Calculated properties

Compound	Space group	Case	experiment	Functional	Calculated E_gap [eV]
ReIr5	Cmmm	+1.5% biaxial strain in the (001) plane	-	r2SCAN+SOC	0.0
Cs4TlF5	I4, No. 79	-	-	HSE06	5.9
MgZnTe2	P-4m2, No. 115	(001)-plane biaxial strain: -2.25%, cell clamped out of plane	-	r2SCAN+D4	2.5
Ba2LaBiO6	C2/m	-	optical gap = 1.77 eV (monoclinic double perovskite, powder, diffuse reflectance)	HSE06	3.5